Computed values

Task: estimate the PBEsol result for Ga1 Nb1 Zr1 (I4/mmm).
Answer: V/N 18.4 Å³ per atom

Q: What does r2SCAN give for Ag1 O4 Ru1 (I4₁/a)?
A: The average DOS within approximately ±0.4 eV of the Fermi level is 0.504 states/eV per atom.

Task: estimate the OFR2 result for a neutral In vacancy (site 3 of 7) in ordered In₀.₈₇₅Ga₀.₁₂₅Se₀.₅S₀.₅ (P1) (32 atoms/cell).
Answer: computed widest band gap in the vicinity of the Fermi level 0.532 eV and computed HOMO-LUMO energy gap ΔEHL 0.000 eV

Q: What does LDA give for K1 O2 Sc1 (P6₃/mmc) (remark: doubtful: it includes the strain energy of another functional's geometry)?
A: The formation energy per atom is -3.11 eV atom⁻¹.

Q: What does PBEsol give for Sn substituting for Al in NiCuZnAl (P4mm) (1 in 8)?
A: The ΔE_sub is 1.34 eV.

Task: estimate the r2SCAN result for a Bi-on-Si substitution in Hf2 Ir1 Si2 (C2/m) (1 of 12 replaced).
Answer: lattice constant a 8.869 Å, unit-cell parameter b 8.923 Å, unit-cell edge length c 4.205 Å, average distance from the impurity site to the 9 nearest atoms 2.820 Å and lattice volume change on a per-atom basis 3.054 %

Q: What does PBEsol give for Cu3 In1 (Immm)?
A: The average DOS within approximately ±0.4 eV of the Fermi level is 0.271 states/eV per atom.

Q: What does HSE06 give for a neutral Ga interstitial in ZnGa6SnN8 (Pm) (32-atom cell, from the pure elements) (remark: doubtful: it includes the strain energy of another functional's geometry)?
A: The formation energy E_f is 6.69 eV.

Q: What does vdW-DF-C09 give for a Pt-on-Ir substitution in Ba1 Ga4 Ir2 Rh1 (R3̄m) (1 of 8 replaced)?
A: The average DOS within approximately ±0.4 eV of the Fermi level is 0.418 states/eV per atom.

Task: estimate the r2SCAN result for the (110) Mo4 Rh5 Zn1 surface (P4/mmm) (thickness t = 5.8 Å).
Answer: average DOS within approximately ±0.2 eV of the Fermi level 0.968 states/eV per atom

Q: What does r2SCAN give for neutral Xe in an interstitial position in Cs2 Ge1 Se4 (P1̄) (28-site supercell, all Δμ = 0 relative to the elemental phases)?
A: The formation energy E_f is 1.31 eV.

Task: estimate the r2SCAN result for a La substitutional (14-fold site) in ω-titanium (with 2.78% lanthanum).
Answer: average DOS within approximately ±0.4 eV of the Fermi level 1.109 states/eV per atom

Task: estimate the PBEsol result for a Hf-on-Nb substitution (next to 3 C and 3 N) in C1 Mo1 N2 Nb2 (P3m1) (1 of 8 replaced).
Answer: ΔE_sub 0.03 eV

Q: What does r2SCAN+D3(BJ) give for a 2D form of P1 Sc2 Te2 (R3̄m) (1-layer-thick film)?
A: The cleavage energy is 0.40 J/m2.

Task: estimate the PBEsol result for a neutral W vacancy (site 2 of 2) in TiW2MoAl12 (Pmm2) (32-atom cell).
Answer: average DOS within approximately ±0.4 eV of the Fermi level 0.371 states/eV per atom

Task: estimate the r2SCAN result for a Zn-on-Al substitution in Ag4 Al1 Mg3 (R3̄m) (1 of 4 replaced).
Answer: average DOS within approximately ±0.4 eV of the Fermi level 0.258 states/eV per atom

Task: estimate the HSE06 result for NbAl2W12 (I4/m).
Answer: average DOS within approximately ±0.4 eV of the Fermi level 0.356 states/eV per atom and alloy formation enthalpy from the I4/m parent compounds AlW₄ and NbW₄ 16.00 meV/atom

Q: What does PBEsol give for the (010) Ag2 Ge1 Te3 surface (Cc) (thickness t = 20.0 Å)?
A: The computed minimum direct band gap is 0.160 eV.

Task: estimate the r2SCAN result for Te substituting for S (site 4 of 6) in a sheet of Sb3AsS6 (1 in 18) (remark: doubtful: it relaxed to a cell whose proportions differ from the given one's by over 8%).
Answer: computed widest band gap in the vicinity of the Fermi level 1.679 eV and computed HOMO-LUMO energy gap ΔEHL 1.679 eV

Q: What does r2SCAN give for a 2D form of Re1 S4 W1?
A: The formation energy per atom is -0.60 eV atom⁻¹.

Task: estimate the r2SCAN result for Sn2Ge3Se2Te3 (R3m).
Answer: lattice constant a 4.196 Å and unit-cell edge length c 55.40 Å

Task: estimate the HSE12s result for the (11-20) surface of Co2Pd2Ni (R3m) (5.2 Å film) (remark: doubtful: it includes the strain energy of another functional's geometry).
Answer: surface energy σ 1.33 J/m2

Experiment gives undoped As2S5 (amorphous) an optical gap of 2.2 eV (optical absorption edge).
Q: What does HSE06 give for a Te-on-S substitution (next to 2 As) in arsenic(V) sulfide (As₂S₅) (Fdd2) (with 3.33% tellurium)?
A: The computed widest band gap in the vicinity of the Fermi level is 2.864 eV and the computed HOMO-LUMO energy gap ΔEHL is 2.864 eV.

Task: estimate the PET-OMAD-S+D3(BJ) (machine-learned potential) result for Ca1 I1 P1 Sr1 (R3m).
Answer: compression modulus 36 GPa

Q: What does LDA give for a Ca-on-Cd substitution in chalcopyrite cadmium tin phosphide (1 of 8 replaced) (remark: doubtful: it includes the strain energy of another functional's geometry)?
A: The ΔE_sub is -1.13 eV.

Q: What does r2SCAN give for the (110) surface of YSO (Cmce) (10.2 Å film)?
A: The electron affinity (EA) is 2.26 eV.

Task: estimate the r2SCAN result for a (110) slab of strontium pyrovanadate (Sr₂V₂O₇) (roughly 12 angstroms thick, using the ordered phase's crystallographic axes).
Answer: ionization energy 6.45 eV

Task: estimate the HSE06 result for silver tetracyanoborate (AgBC₄N₄) (P4̄3m).
Answer: V/N 19.3 Å³ per atom

Q: What does GW (G0W0@r2SCAN) give for ordered Hg₀.₅Zn₀.₅Se₀.₅Te₀.₅ (P4̄m2)?
A: The computed widest band gap in the vicinity of the Fermi level is 0.548 eV and the computed HOMO-LUMO energy gap ΔEHL is 0.548 eV.

Task: estimate the PBEsol result for a Ga-on-In substitution in In2 Mg6 Pt1 (P31m) (1 of 12 replaced).
Answer: average DOS within approximately ±0.4 eV of the Fermi level 0.360 states/eV per atom

Q: What does r2SCAN give for the (100) Cd2 In1 Na1 S4 surface (I4̄2m) (thickness t = 15.1 Å)?
A: The electron affinity (EA) is 4.41 eV.

Task: estimate the r2SCAN result for a neutral W-on-Te antisite defect in a sheet of S1 Te1 W1 (48 atoms/cell).
Answer: computed HOMO-LUMO energy gap ΔEHL 0.210 eV